Relaxed structures from a DFT study of interstitial Ar in Zn2SnO4 (P4122)

They can include metastable forms and reference structures, such as a clean host or a free molecule. Learned potentials proposed many of the starting structures, and made any amorphous part.

A periodic cell (ArO64Sn16Zn32, charge +1, net moment 1 μB), relaxed in HSE06 with forces of up to 0.20 eV/Å left:
113
Lattice="6.133 6.133 -8.6148 6.133 -6.133 -8.6148 -6.133 6.133 -8.6148" pbc="T T T"
Zn 4.748 6.127 -23.705
O 4.567 3.217 -21.656
Sn 3.083 4.699 -21.558
Zn 6.159 4.763 -21.585
O 4.572 6.069 -21.609
O 7.738 3.199 -21.481
Zn 4.575 7.665 -20.443
O 2.987 4.542 -19.5
O 6.268 4.572 -19.509
O 6.215 1.577 -19.35
Sn 7.6 3.05 -19.426
O 2.946 1.532 -19.333
O 9.072 1.58 -19.286
O 2.946 7.816 -19.322
Zn 4.714 4.561 -18.42
O 7.684 2.928 -17.356
O 1.869 2.964 -17.434
O 1.726 6.334 -17.424
O 7.692 0.067 -17.282
Sn 3.128 1.417 -17.261
Sn 3.127 7.714 -17.279
O 1.58 9.115 -17.315
O 1.565 0.126 -17.248
O 4.605 0.076 -17.177
O 10.671 0.08 -17.164
Zn 6.152 1.416 -17.235
Sn 9.167 1.435 -17.22
O 4.489 6.149 -17.193
O 4.591 2.981 -17.127
Zn 2.651 4.712 -16.792
Ar 0.26 4.556 -16.547
Zn 7.638 4.574 -16.18
O 3.224 1.599 -15.186
O 3.218 7.741 -15.202
Zn 4.759 0.001 -15.066
O 9.244 1.515 -15.136
O 6.07 1.558 -15.119
O -0.121 1.657 -15.137
O -0.108 7.671 -15.145
Sn -1.434 9.215 -15.096
O 3.226 -1.572 -15.006
O 6.074 -1.57 -15.005
O 9.341 -1.583 -14.993
Sn 4.731 3.05 -15.041
O 3.285 4.564 -14.983
O 6.065 4.566 -15.001
Zn -1.588 6.221 -14.988
Zn 4.773 6.151 -15.032
O -0.068 10.707 -15.046
O -0.45 4.615 -14.519
Zn 1.552 1.604 -14.032
Zn 1.551 7.672 -14.033
Zn 7.636 1.552 -13.937
O 4.551 -2.927 -13.007
Sn 3.066 -1.428 -12.958
O 4.565 -0.068 -12.964
O 4.515 3.211 -12.996
O 4.518 6.07 -12.953
Zn 6.126 -1.388 -12.901
O 1.585 -0.048 -12.921
O -1.722 3.183 -12.931
Sn 3.023 4.695 -12.93
Zn 6.079 4.761 -12.886
O -1.675 6.083 -12.883
O 1.547 6.074 -12.856
O 7.736 -2.927 -12.846
O 7.711 -0.082 -12.849
O 1.555 3.218 -12.812
O 7.637 3.216 -12.799
Zn -0.098 4.83 -12.656
Zn 4.565 1.561 -11.842
Zn -1.554 7.741 -11.837
O 2.923 -1.58 -10.9
O 2.906 4.554 -10.86
Sn 7.617 -3.087 -10.812
O 6.228 -1.585 -10.821
Zn 1.417 0.02 -10.808
Zn 7.525 0.043 -10.817
Sn 1.443 3.055 -10.761
O -3.251 4.584 -10.821
O 6.169 4.59 -10.792
O 6.196 -4.524 -10.654
O 0.067 1.565 -10.705
O 2.917 1.583 -10.684
O 6.184 1.585 -10.696
Sn 7.53 3.096 -10.749
O 0.074 4.563 -10.738
Zn 1.429 6.145 -10.746
Zn 4.515 -1.541 -9.755
Zn -1.59 4.599 -9.683
Zn 4.545 4.586 -9.68
O 1.552 0.073 -8.682
O 1.579 2.936 -8.707
Zn 6.1 -4.749 -8.592
O 4.495 0.1 -8.573
Zn 0.004 1.361 -8.613
Zn 6.127 1.377 -8.611
Sn 3.038 1.462 -8.623
O 4.422 -3.201 -8.459
O 4.531 2.937 -8.523
O -1.518 2.965 -8.516
Zn -4.571 4.615 -7.542
Zn 1.549 4.58 -7.534
O -0.075 1.57 -6.527
O 3.173 1.605 -6.548
Sn 4.496 -3.134 -6.363
Sn -1.425 3.076 -6.44
O 3.077 -1.6 -6.323
Zn 1.534 1.557 -5.375
Sn 2.971 -1.428 -4.262
O 1.502 -0.046 -4.231
Zn -1.548 1.561 -3.216
Zn 1.36 0.013 -2.118

A periodic cell (ArO64Sn16Zn32), relaxed in HSE06 with forces of up to 0.17 eV/Å left:
113
Lattice="6.133 6.133 -8.6148 6.133 -6.133 -8.6148 -6.133 6.133 -8.6148" pbc="T T T"
Zn 4.743 6.145 -23.681
O 6.056 4.564 -23.635
O 4.561 3.216 -21.633
O 4.554 6.044 -21.581
Sn 3.062 4.675 -21.528
Zn 6.124 4.761 -21.53
O 7.689 3.237 -21.432
Zn 4.56 7.662 -20.459
O 2.884 4.529 -19.457
Sn 7.538 3.055 -19.376
O 6.171 4.55 -19.42
O 9.034 1.569 -19.303
O 2.922 7.679 -19.285
Zn 4.535 4.563 -18.269
O 1.649 2.55 -17.485
O 7.717 0.054 -17.269
Sn 3.129 1.298 -17.319
O 7.671 2.906 -17.331
O 1.605 9.098 -17.345
O 4.641 0.006 -17.191
O 10.708 0.076 -17.178
Zn 0.073 1.28 -17.235
Zn 6.155 1.384 -17.224
Sn 9.189 1.43 -17.222
O 4.56 2.876 -17.164
O 4.567 6.218 -17.172
Sn 3.134 7.662 -17.232
Ar 0.317 4.395 -17.098
O 1.636 6.42 -17.063
Zn 7.667 4.554 -16.169
Zn 1.553 10.671 -16.139
Zn 1.548 5.404 -15.357
O 3.218 1.53 -15.213
O 9.328 1.549 -15.153
Zn 4.75 -0.006 -15.067
O -0.076 1.602 -15.144
O 6.056 1.554 -15.129
Sn 4.66 3.032 -15.112
Sn -1.472 3.063 -15.054
O 6.037 4.521 -15.053
Zn 4.773 6.119 -15.064
O -0.082 7.696 -15.085
O 3.226 7.744 -15.143
Sn -1.442 9.204 -15.071
O 3.212 -1.593 -14.988
O 6.074 -1.58 -15.005
O 9.341 -1.59 -14.98
Zn -1.493 6.157 -15.02
O 3.236 4.567 -14.929
O -0.178 4.632 -14.706
Zn 7.682 1.538 -14.004
Zn 1.575 1.572 -14.036
Zn 1.572 7.802 -13.968
O 4.5 -2.942 -13.007
Zn 6.139 -1.376 -12.952
O 4.544 -0.074 -12.974
O -1.657 3.147 -12.996
O 4.563 3.154 -13.032
O 1.62 6.031 -13.029
O 4.581 6.029 -12.958
O 7.765 -2.979 -12.868
Sn 3.051 -1.428 -12.945
O 1.562 -0.059 -12.886
O 7.722 -0.082 -12.882
Sn 3.123 4.647 -12.87
Zn 6.132 4.686 -12.949
O -1.648 6.058 -12.932
O 1.636 3.178 -12.806
O 7.687 3.168 -12.826
Zn -0.071 4.785 -12.772
Zn -1.543 7.693 -11.874
Zn 4.556 7.669 -11.863
Zn 4.59 1.535 -11.842
O 6.187 -1.635 -10.983
O 2.864 -1.573 -10.889
O -3.194 4.486 -10.868
Sn 7.587 -3.177 -10.836
Zn 1.346 -0.008 -10.772
Zn 7.527 -0.044 -10.775
Sn 1.452 3.039 -10.772
Sn 7.566 3.033 -10.773
O 6.182 4.503 -10.838
O 0.104 4.558 -10.806
O 2.925 4.562 -10.833
O -3.161 7.596 -10.789
O 0.092 7.659 -10.76
O 6.218 1.512 -10.7
O 0.063 1.572 -10.713
O 2.938 1.582 -10.671
Zn 1.429 6.128 -10.748
Zn 4.462 -1.531 -9.8
Zn -1.555 4.547 -9.716
Zn 4.602 4.581 -9.67
O 1.572 0.066 -8.666
O 1.586 2.929 -8.711
O -4.511 6.049 -8.717
O 4.517 0.1 -8.583
Zn 0.014 1.365 -8.6
Zn 6.122 1.434 -8.603
Sn 3.055 1.453 -8.613
O 4.386 -3.192 -8.507
O 4.557 2.934 -8.511
O -1.531 2.955 -8.499
Zn 1.562 4.568 -7.526
O 3.2 1.584 -6.551
O -0.065 1.562 -6.503
O 3.164 -1.6 -6.36
Sn -1.421 3.064 -6.424
Zn 1.559 1.508 -5.378
Sn 3.035 -1.479 -4.297
O 1.539 -0.127 -4.281
Zn 1.361 -0.056 -2.176
O 0.042 1.502 -2.165

A periodic cell (ArO64Sn16Zn32, charge +3, net moment 1 μB), relaxed in DD-RSH-CAM with forces of up to 0.18 eV/Å left:
113
Lattice="6.133 6.133 -8.6148 6.133 -6.133 -8.6148 -6.133 6.133 -8.6148" pbc="T T T"
Zn 4.699 6.154 -23.686
O 5.993 4.572 -23.614
O 4.49 3.2 -21.627
O 4.504 6.044 -21.58
Zn 6.083 4.718 -21.53
O 7.713 3.171 -21.443
Zn 4.585 7.672 -20.485
O 2.833 4.547 -19.537
O 6.187 4.516 -19.466
Sn 7.564 3.047 -19.388
O 2.902 1.624 -19.281
O 6.17 1.587 -19.333
O 9.026 1.585 -19.268
O 2.804 7.719 -19.241
Zn 4.515 4.145 -18.611
O 4.024 6.072 -17.656
O 1.533 0.062 -17.298
O 7.673 0.114 -17.279
O 1.536 2.848 -17.327
O 7.678 2.944 -17.33
Sn 3.112 7.975 -17.295
O 1.484 9.095 -17.335
O 10.649 0.119 -17.157
Sn 3.025 1.406 -17.239
Zn 6.101 1.408 -17.226
Sn 9.158 1.476 -17.222
O 4.519 0.083 -17.147
O 4.487 2.892 -17.128
Ar 1.384 5.781 -16.982
O 5.112 5.925 -16.994
Zn 7.634 4.592 -16.147
Zn 1.488 3.633 -15.536
O 3.252 7.689 -15.33
O 9.292 1.583 -15.173
O 3.069 1.681 -15.185
O -0.1 7.74 -15.191
Zn 4.717 0.014 -15.061
O -0.076 1.645 -15.11
O 5.975 1.596 -15.131
Sn 4.646 3.087 -15.067
Zn -1.41 6.133 -15.093
O 9.308 -1.586 -14.981
O 6.027 -1.545 -15.022
Sn -1.546 3.056 -15.046
O 5.997 4.583 -14.984
Sn -1.492 9.212 -15.049
O -0.144 4.49 -14.945
O 3.156 4.506 -14.928
Zn 4.788 6.222 -14.844
Zn 7.629 1.587 -14.056
Zn 1.477 7.669 -13.982
Zn 1.498 1.441 -13.891
O 4.507 -2.935 -13.007
Sn 9.146 -1.453 -12.961
O 4.503 -0.088 -12.982
O 7.662 -0.077 -12.98
O -1.68 3.182 -12.997
O 4.515 3.204 -13.003
O -1.615 6.048 -12.988
Sn 3.027 -1.464 -12.899
Zn 6.083 -1.416 -12.939
Sn 3.038 4.678 -12.885
Zn 6.098 4.729 -12.908
Zn -0.049 4.755 -12.897
O 1.556 6.045 -12.884
O 4.51 6.06 -12.906
O 7.659 -2.916 -12.833
O 1.527 -0.134 -12.813
O 1.56 3.182 -12.834
O 7.668 3.213 -12.835
Zn 4.492 1.551 -11.865
Zn -1.585 7.656 -11.865
Zn 4.537 7.702 -11.794
Zn 7.418 0.086 -11.059
O 2.891 -1.6 -10.858
O -3.241 4.522 -10.858
O 2.88 4.548 -10.861
Sn 7.521 -3.053 -10.776
O 6.202 -1.519 -10.813
Sn 1.413 3.069 -10.782
Sn 7.5 3.123 -10.825
O 0.072 4.568 -10.843
O 6.155 4.581 -10.814
Zn 1.372 6.148 -10.764
O 6.18 -4.534 -10.715
Zn 1.33 -0.018 -10.71
O 2.882 1.601 -10.656
O 6.18 1.596 -10.699
O 0.028 1.588 -10.643
Zn -1.539 4.702 -9.762
Zn 4.54 -1.534 -9.678
Zn 4.511 4.657 -9.689
Zn 5.921 1.687 -8.69
O 1.607 2.982 -8.719
Zn 6.078 -4.742 -8.628
O 1.564 0.119 -8.638
O 4.575 0.145 -8.578
Sn 3.052 1.457 -8.613
O 4.495 -3.179 -8.49
Zn 0.17 1.606 -8.497
O -1.478 3.016 -8.519
O 4.462 3.009 -8.502
Zn 1.538 4.64 -7.536
Zn -4.652 4.668 -7.472
O 3.191 1.6 -6.565
O -0.094 1.632 -6.474
O 3.157 -1.576 -6.352
Sn -1.438 3.118 -6.406
O -2.968 4.512 -6.354
Zn 1.571 1.558 -5.346
Sn 3.028 -1.436 -4.308
O 1.542 -0.082 -4.237
Zn 1.341 0.025 -2.164

A periodic cell (ArO64Sn16Zn32, charge +2), relaxed in DD-RSH-CAM with forces of up to 0.10 eV/Å left:
113
Lattice="6.133 6.133 -8.6148 6.133 -6.133 -8.6148 -6.133 6.133 -8.6148" pbc="T T T"
Zn 4.704 6.146 -23.686
O 6.002 4.569 -23.622
O 4.495 3.204 -21.632
O 4.504 6.039 -21.588
Zn 6.082 4.716 -21.52
O 7.709 3.176 -21.44
Zn 4.561 7.664 -20.468
O 6.182 4.517 -19.454
O 2.822 4.555 -19.542
Sn 7.555 3.047 -19.388
O 2.894 1.623 -19.286
O 6.182 1.572 -19.334
O 9.03 1.584 -19.273
O 2.786 7.76 -19.305
Zn 4.513 4.354 -18.468
O 3.926 6.12 -17.671
O 1.542 0.064 -17.294
O 7.682 0.103 -17.28
O 1.534 2.846 -17.326
O 7.68 2.931 -17.333
Sn 3.136 7.913 -17.318
O 1.505 9.071 -17.347
O 4.522 0.09 -17.16
O 10.654 0.119 -17.159
Sn 3.032 1.415 -17.246
Zn 6.103 1.404 -17.228
Sn 9.161 1.469 -17.228
O 4.488 2.904 -17.121
Ar 1.313 5.764 -16.982
O 5.086 6.048 -16.871
Zn 7.626 4.587 -16.147
Zn 1.49 3.645 -15.541
O 3.206 7.748 -15.304
O 9.294 1.581 -15.175
O 3.082 1.666 -15.187
O -0.101 7.741 -15.188
Zn 4.704 0.005 -15.064
O -0.08 1.641 -15.11
O 5.977 1.574 -15.133
Sn 4.664 3.08 -15.065
Zn -1.41 6.137 -15.09
Sn -1.489 9.212 -15.052
O 3.17 -1.601 -14.964
O 9.306 -1.593 -14.985
O 6.019 -1.546 -15.023
Sn -1.546 3.054 -15.042
O -0.146 4.487 -14.936
O 3.152 4.479 -14.921
O 6.052 4.519 -14.94
Zn 4.783 6.185 -14.926
Zn 7.627 1.591 -14.053
Zn 1.515 7.675 -14.009
Zn 1.505 1.446 -13.891
O 4.504 -2.931 -13.01
Sn 9.146 -1.455 -12.961
O 4.502 -0.091 -12.975
O 7.663 -0.08 -12.987
O -1.678 3.184 -12.995
O 4.511 3.195 -13
O -1.61 6.054 -12.981
Sn 3.03 -1.466 -12.898
Zn 6.082 -1.417 -12.942
Sn 3.045 4.675 -12.886
Zn 6.105 4.738 -12.914
Zn -0.046 4.759 -12.891
O 1.563 6.043 -12.89
O 4.512 6.056 -12.95
O 7.666 -2.914 -12.827
O 1.529 -0.135 -12.817
O 1.563 3.184 -12.826
O 7.676 3.22 -12.838
Zn 4.497 1.548 -11.863
Zn -1.582 7.675 -11.851
Zn 4.541 7.693 -11.822
Zn 7.442 0.092 -11.059
O 2.894 -1.608 -10.858
O -3.242 4.54 -10.864
O 2.878 4.543 -10.86
Sn 7.522 -3.048 -10.775
O 6.197 -1.519 -10.815
Sn 1.407 3.058 -10.772
Sn 7.5 3.126 -10.827
O 0.071 4.564 -10.839
O 6.156 4.588 -10.815
Zn 1.377 6.141 -10.769
O 6.177 -4.532 -10.72
Zn 1.327 -0.027 -10.707
O 0.038 1.579 -10.683
O 2.891 1.605 -10.655
O 6.176 1.596 -10.706
Zn 4.537 -1.527 -9.676
Zn -1.547 4.684 -9.749
Zn 4.511 4.654 -9.693
O 1.622 0.082 -8.652
Zn 5.932 1.696 -8.692
O 1.574 2.944 -8.714
Zn 6.086 -4.744 -8.63
O 4.58 0.154 -8.578
Sn 3.048 1.46 -8.611
O 4.495 -3.182 -8.487
Zn 0.127 1.489 -8.521
O -1.501 3.028 -8.52
O 4.461 3.013 -8.504
Zn -4.634 4.648 -7.484
Zn 1.522 4.615 -7.541
O 3.197 1.6 -6.563
O 3.167 -1.573 -6.352
O -0.077 1.647 -6.438
Sn -1.441 3.104 -6.419
Zn 1.565 1.563 -5.345
Sn 3.032 -1.43 -4.309
O 1.552 -0.076 -4.232
Zn 1.353 0.03 -2.163

A periodic cell (ArO64Sn16Zn32, charge +1, net moment 1 μB), relaxed in DD-RSH-CAM with forces of up to 0.11 eV/Å left:
113
Lattice="6.133 6.133 -8.6148 6.133 -6.133 -8.6148 -6.133 6.133 -8.6148" pbc="T T T"
Zn 4.729 6.119 -23.703
O 4.557 3.216 -21.662
Sn 3.082 4.691 -21.554
Zn 6.157 4.754 -21.583
O 4.564 6.052 -21.604
O 7.746 3.201 -21.47
Zn 4.577 7.668 -20.446
O 2.987 4.535 -19.504
O 6.288 4.565 -19.508
O 6.232 1.584 -19.354
Sn 7.608 3.049 -19.424
O 2.946 1.54 -19.323
O 9.073 1.589 -19.278
O 2.949 7.824 -19.311
Zn 4.725 4.568 -18.429
O 7.69 2.93 -17.363
O 1.87 2.974 -17.442
O 1.723 6.342 -17.424
O 7.696 0.081 -17.284
Sn 3.123 1.43 -17.26
Sn 3.12 7.711 -17.277
O 1.59 9.117 -17.321
O 1.573 0.141 -17.246
O 4.594 0.097 -17.18
O 10.662 0.095 -17.164
Zn 6.152 1.425 -17.238
Sn 9.16 1.439 -17.226
O 4.479 6.156 -17.194
O 4.579 2.988 -17.119
Zn 2.654 4.722 -16.787
Ar 0.263 4.564 -16.543
Zn 7.636 4.583 -16.173
O 9.232 1.511 -15.154
O 3.224 1.61 -15.197
O 3.219 7.75 -15.212
Zn 4.748 0.002 -15.069
O 6.051 1.567 -15.12
O -0.145 1.655 -15.132
O -0.123 7.682 -15.14
Sn -1.444 9.215 -15.092
O 3.228 -1.58 -14.992
O 6.055 -1.578 -15.008
O 9.339 -1.59 -14.982
Sn 4.723 3.053 -15.044
O 3.293 4.563 -14.973
O 6.051 4.559 -15.001
Zn 4.766 6.151 -15.03
O -0.085 10.699 -15.045
O -0.494 4.603 -14.527
Zn 1.545 1.595 -14.032
Zn 1.549 7.672 -14.032
Zn 7.627 1.545 -13.939
O 4.546 -2.925 -13.023
Sn 3.066 -1.436 -12.952
O 4.56 -0.085 -12.966
O -1.734 3.181 -12.951
O 4.512 3.21 -13.008
O 4.521 6.057 -12.952
Zn 6.13 -1.399 -12.903
O 1.591 -0.065 -12.918
O 7.717 -0.096 -12.85
Sn 3.034 4.69 -12.927
Zn 6.085 4.749 -12.886
O -1.678 6.065 -12.891
O 1.562 6.06 -12.858
O 7.744 -2.928 -12.836
O 1.568 3.222 -12.81
O 7.643 3.216 -12.785
Zn -0.074 4.844 -12.656
Zn 4.569 1.555 -11.842
Zn -1.553 7.726 -11.838
O 2.925 -1.589 -10.907
O 2.91 4.546 -10.871
Sn 7.625 -3.086 -10.812
O 6.244 -1.591 -10.822
Zn 1.426 0.021 -10.806
Zn 7.534 0.044 -10.817
Sn 1.449 3.063 -10.766
O -3.253 4.574 -10.829
O 6.189 4.583 -10.789
O 6.214 -4.517 -10.657
O 0.085 1.575 -10.709
O 2.914 1.594 -10.673
O 6.199 1.59 -10.698
Sn 7.538 3.092 -10.744
O 0.091 4.561 -10.739
Zn 1.443 6.145 -10.742
Zn 4.523 -1.534 -9.754
Zn -1.578 4.606 -9.682
Zn 4.555 4.591 -9.681
O 1.559 0.092 -8.679
O 1.589 2.935 -8.72
Zn 6.099 -4.75 -8.593
O 4.493 0.112 -8.571
Zn 0.004 1.375 -8.615
Zn 6.127 1.393 -8.612
Sn 3.042 1.469 -8.622
O 4.524 2.939 -8.51
O -1.531 2.958 -8.513
O 4.417 -3.205 -8.445
Zn -4.576 4.621 -7.538
Zn 1.541 4.585 -7.535
O 3.17 1.614 -6.559
O -0.09 1.575 -6.527
Sn 4.47 -3.16 -6.364
Zn 4.527 0.102 -6.372
Sn -1.432 3.073 -6.447
O 3.08 -1.612 -6.311
Zn 1.527 1.549 -5.374
Sn 2.974 -1.437 -4.258
O 1.512 -0.065 -4.231
Zn -1.542 1.558 -3.217
Zn 1.374 0.016 -2.12

A periodic cell (ArO64Sn16Zn32), relaxed in DD-RSH-CAM:
113
Lattice="6.133 6.133 -8.6148 6.133 -6.133 -8.6148 -6.133 6.133 -8.6148" pbc="T T T"
Zn 4.731 6.141 -23.682
O 4.556 3.212 -21.64
O 4.549 6.028 -21.58
Sn 3.068 4.666 -21.534
Zn 6.123 4.75 -21.531
O 7.7 3.238 -21.422
Zn 4.564 7.654 -20.454
O 2.887 4.517 -19.476
O 6.243 1.535 -19.374
Sn 7.548 3.058 -19.377
O 6.191 4.545 -19.419
O 9.033 1.578 -19.29
O 2.919 7.684 -19.27
Zn 4.542 4.571 -18.275
O 1.645 2.549 -17.506
O 1.612 9.1 -17.351
O 7.723 0.074 -17.268
Sn 3.123 1.314 -17.312
O 7.68 2.905 -17.341
O 4.628 0.027 -17.193
O 10.702 0.09 -17.18
Zn 0.073 1.286 -17.239
Zn 6.152 1.395 -17.222
Sn 9.194 1.438 -17.219
O 4.552 2.88 -17.155
O 4.561 6.235 -17.172
Sn 3.122 7.66 -17.226
Ar 0.323 4.405 -17.106
O 1.632 6.43 -17.05
Zn 7.662 4.561 -16.166
Zn 1.552 10.679 -16.142
Zn 1.545 5.393 -15.349
O 3.218 1.542 -15.22
O 9.329 1.556 -15.162
Zn 4.739 -0.005 -15.069
O -0.096 1.606 -15.143
O 6.041 1.561 -15.127
Sn 4.656 3.031 -15.112
O 6.022 4.515 -15.051
Zn 4.765 6.121 -15.063
O -0.1 7.703 -15.082
O 3.227 7.754 -15.149
Sn -1.449 9.207 -15.066
O 3.214 -1.6 -14.972
O 9.34 -1.598 -14.973
Sn -1.481 3.063 -15.049
Zn -1.503 6.156 -15.014
O -0.09 10.689 -15.022
O 3.241 4.561 -14.916
O -0.198 4.624 -14.719
Zn 7.678 1.531 -14.004
Zn 1.565 1.564 -14.035
Zn 1.564 7.804 -13.968
O 4.495 -2.939 -13.02
Zn 6.14 -1.388 -12.953
O 4.541 -0.089 -12.973
O -1.665 3.143 -13
O 4.553 3.159 -13.04
O 1.618 6.014 -13.049
O 4.574 6.015 -12.955
O 7.776 -2.981 -12.864
Sn 3.051 -1.432 -12.939
O 1.567 -0.075 -12.884
O 7.73 -0.101 -12.889
Sn 3.117 4.645 -12.871
Zn 6.132 4.679 -12.944
O -1.65 6.038 -12.927
O 1.641 3.18 -12.798
O 7.694 3.166 -12.813
Zn -0.07 4.767 -12.785
Zn -1.541 7.679 -11.87
Zn 4.564 7.663 -11.862
Zn 4.594 1.531 -11.842
O 6.207 -1.645 -10.986
O 2.868 -1.582 -10.896
O -3.198 4.479 -10.878
Sn 7.592 -3.178 -10.843
Zn 1.359 -0.006 -10.77
Zn 7.537 -0.042 -10.79
Sn 1.459 3.043 -10.771
Sn 7.574 3.031 -10.768
O 6.2 4.497 -10.834
O 0.118 4.553 -10.81
O 2.922 4.559 -10.846
O -3.159 7.605 -10.774
O 6.234 1.519 -10.7
O 0.08 1.58 -10.713
O 2.936 1.594 -10.662
Zn 1.434 6.127 -10.741
Zn 4.466 -1.524 -9.796
Zn -1.55 4.557 -9.714
Zn 4.607 4.586 -9.671
O 1.575 0.083 -8.665
O 1.596 2.93 -8.72
O -4.504 6.067 -8.714
O 4.513 0.113 -8.582
Zn 0.012 1.378 -8.601
Zn 6.123 1.441 -8.601
Sn 3.056 1.456 -8.614
O 4.388 -3.189 -8.49
O 4.549 2.932 -8.498
O -1.548 2.951 -8.495
Zn 1.555 4.577 -7.526
O 3.204 1.591 -6.562
O -0.08 1.569 -6.502
Sn -1.429 3.063 -6.431
O -0.078 4.547 -6.392
O 3.163 -1.61 -6.348
Zn 1.556 1.5 -5.38
Sn 3.038 -1.489 -4.299
O 1.548 -0.145 -4.282
Zn 1.379 -0.058 -2.177
O 0.063 1.503 -2.176

A periodic cell (ArO64Sn16Zn32), relaxed in HSE06:
113
Lattice="6.133 6.133 -8.6148 6.133 -6.133 -8.6148 -6.133 6.133 -8.6148" pbc="T T T"
Zn 4.772 6.078 -23.667
O 4.58 3.168 -21.632
O 4.594 6.007 -21.564
Sn 3.096 4.658 -21.547
Zn 6.134 4.689 -21.509
O 7.703 3.154 -21.43
Zn 4.571 7.639 -20.465
O 2.967 4.533 -19.485
O 6.229 4.52 -19.406
O 2.935 1.55 -19.308
O 6.208 1.553 -19.33
Sn 7.602 3.03 -19.347
O 2.93 7.718 -19.292
O 9.046 1.531 -19.247
Zn 4.597 4.555 -18.293
O 1.555 0.073 -17.282
O 1.744 2.947 -17.339
O 7.705 2.878 -17.29
O 1.612 6.227 -17.262
O 1.576 9.067 -17.333
O 4.547 0.054 -17.189
Sn 3.072 1.428 -17.238
Zn 6.11 1.383 -17.236
O 4.562 6.196 -17.178
Sn 3.076 7.58 -17.23
Sn 9.138 1.297 -17.142
O 4.595 2.906 -17.13
Zn 1.533 10.715 -16.172
Zn 1.675 4.604 -16.04
O 3.236 1.57 -15.157
O 3.195 7.717 -15.171
Zn 4.706 -0.005 -15.099
O -0.042 1.502 -15.063
O 6.041 1.526 -15.084
O 9.297 1.467 -15.06
Sn 4.731 3.056 -15.081
Zn -1.393 6.087 -15.064
Zn 4.789 6.126 -15.073
O -0.088 7.644 -15.146
Sn -1.432 9.166 -15.074
O 3.211 -1.57 -15.01
Sn -1.449 2.955 -15.007
O 6.094 4.549 -15.039
O 3.272 4.56 -14.955
O -0.048 10.636 -15.006
O -0.053 4.496 -14.86
Zn 1.579 1.537 -13.985
Zn 7.679 1.558 -13.974
Zn 1.542 7.666 -14.006
Zn 6.205 -1.347 -13.068
O 4.497 -2.955 -13.034
Sn 3.012 -1.481 -12.976
O -1.634 3.153 -12.973
O 4.577 3.239 -13.023
O -1.59 6.053 -12.961
O 4.574 6.078 -12.959
O 7.791 -2.989 -12.853
O 1.552 -0.1 -12.886
O 7.779 -0.072 -12.913
Sn 3.083 4.711 -12.901
Zn -0.007 4.758 -12.893
Zn 6.144 4.764 -12.929
O 1.587 6.061 -12.87
O 4.516 -0.099 -12.81
O 1.632 3.192 -12.838
O 7.703 3.214 -12.831
Zn 4.561 1.67 -11.873
Zn -1.55 7.67 -11.838
Zn 4.56 7.704 -11.805
O 6.31 -1.501 -11.135
O 2.893 -1.569 -10.916
O -3.207 4.543 -10.863
O 2.919 4.54 -10.859
Sn 7.603 -3.068 -10.793
Zn 1.358 -0.013 -10.781
Zn 7.625 0.026 -10.826
O 6.215 1.565 -10.761
Sn 1.419 3.063 -10.801
Sn 7.575 3.074 -10.776
O 0.058 4.553 -10.84
O 6.209 4.563 -10.824
Zn 1.382 6.127 -10.776
O 6.211 -4.531 -10.698
O 0.063 1.563 -10.727
O 2.905 1.612 -10.704
Zn 4.581 -0.732 -10.492
Zn 4.578 4.54 -9.708
Zn -1.562 4.569 -9.703
O 4.501 0.28 -8.786
Ar 5.815 -1.736 -8.742
O 1.565 0.083 -8.673
O 1.533 2.952 -8.724
O 1.492 6.139 -8.652
Zn 6.058 -4.858 -8.609
Zn -0.015 1.362 -8.63
Zn 6.144 1.43 -8.629
Sn 3.006 1.521 -8.615
O -1.587 2.928 -8.52
O 4.529 2.966 -8.504
O 4.51 6.048 -8.511
O 4.485 -3.585 -8.358
Zn 1.598 -1.567 -7.571
Zn 1.555 4.548 -7.511
O 3.216 1.543 -6.564
O -0.061 1.573 -6.518
Sn -1.451 3.039 -6.457
O 3.25 -1.607 -6.386
O 3.197 4.487 -6.362
O -0.104 4.558 -6.42
Zn 1.577 1.527 -5.391
Sn 3.069 -1.455 -4.313
O 1.58 -0.086 -4.264
Zn 1.391 0.01 -2.165
